First-principles data

## dimer-reconstructed Si(100)-(2×1) surface with each dimer atom capped by one H, etch step (*Si)2(*SiH)SiH + H(g) → (*Si)(*SiH)SiH2 + *Si• (H• breaking the Si-Si back bond), 1.18 nm² surface cell
HSE06-D3(BJ)//r2SCAN+rVV10 with a ωB97M-V cluster correction results
remark: not checked against measurements
reaction energy relative to the separated reactants: -0.96 eV

## 4H-silicon carbide (P6_3mc), pair made of a silicon antisite on the carbon site and a native carbon interstitial, 4H polytype, charge 0, C1 symmetry, local vibrational mode: the 2nd highest of 3
r²SCAN results
remark: may lie within the host's longitudinal optical band
harm. freq.: 1010 1/cm
harmonic vibrational wavenumber after ¹²C → ¹³C isotopic substitution of the defect's C: 991 1/cm
harmonic vibrational frequency with carbon-13 substituted for carbon-12 at a neighboring site 1.48 Å from the defect's carbon atom: 998 1/cm